DFT results

BaMo3Te3 in P63/m, neutral Te vacancy, Te-rich by r2SCAN+rVV10 -> formation energy 3.10 eV